Calculated properties

According to HSE, As2BGa (P3m1) has a computed largest gap near EF of 0.740 eV and a computed gap between the highest occupied and lowest unoccupied levels of 0.740 eV.
At the r²SCAN level, a (100) film of MnPd2Ga (about 8 Å thick ({110} on the underlying tetragonal axes)) shows a computed band gap of 0.00 eV.
At the GGA-PBEsol level, a (100)-oriented BaBiFMg surface (P4/nmm) (13.9 Å film) shows a surface energy γ of 0.61 J/m2.
At the SCAN+rVV10 level, a freestanding sheet of AlNi5Se2 shows a work function of 4.94 eV.
According to DFT-LDA, CuMn2Sn2 (Pmma) has a density of states N(E) averaged over approximately EF ± 0.4 eV of 0.743 states/eV per atom, an electron spin polarization in an energy window around EF of -14.79 % and a largest on-site spin moment of 2.523 Bohr magnetons.
At the HSE level, K substituting for Sr (14-fold site) in Sr3Mg2 (P4/mbm) (1 in 24) shows a substitution energy E_sub of 0.49 eV.
According to r2SCAN+rVV10, Br2I6NbTa (C2) has an effective mass of electrons of 1.49 m_e.
According to r²SCAN, CoCrPt2 (I4/mmm) (remark: not the ground state) has a magnetic moment of 1.19 μ_B/atom.
At the BLYP level, a neutral K monovacancy (V_{K}) in CoH6K2Mg (P-3) (30-atom cell, from the pure elements) (remark: doubtful: it includes the strain energy of another functional's geometry) shows an E_form of 0.34 eV.
At the r²SCAN level, Hg substituting for Ga (next to 4 Au and 8 Rh) in MnRh4AuGa2 (P4/mmm) (1 in 8) (remark: doubtful: it includes the strain energy of another functional's geometry) shows a substitution energy E_sub of 1.63 eV.
At the HSE level, a thin (100)-oriented layer of AuCuZr (about 8 Å thick, with Ti for the outermost Au) shows a magnetic moment of 0.53 μ_B/atom.
According to r²SCAN, FePTe (P21/c) has a V/N of 16.6 Å³ per atom.